Computed values

tetragonal Al4Ba(100) (I4/mmm), 4.6 Å thin film
functional: DFT (PBE)
mean distance to the nearest neighbour: 2.848 Å
distance between the film's outermost nuclei: 2.861 Å
shortest distance between two atoms: 2.638 Å

FeNi, film with its surfaces parallel to the (001) planes, slab thickness ca. 9 Å, Miller indices {110} in the underlying cubic lattice, Mn substitution at the outermost Fe positions
functional: DFT (PBE)
mean distance to the nearest neighbour: 2.463 Å
height between the outermost atoms: 7.790 Å
distance from a replaced site to the nearest atom of the rest of the film: 2.530 Å

monoclinic Cu2NiPt(010) (C2/m), 7.9 Å thin film
functional: DFT (PBEsol)
mean distance to the nearest neighbour: 2.466 Å
distance between the film's outermost nuclei: 6.493 Å
shortest distance between two atoms: 2.424 Å

Sb, film with its surfaces parallel to the (0001) planes, thickness ≈ 15 Å, Bi substituted for the outermost Sb
functional: DFT (PBEsol)
mean distance to the nearest neighbour: 2.948 Å
height between the outermost atoms: 12.76 Å
distance from a replaced site to the nearest atom of the rest of the film: 2.973 Å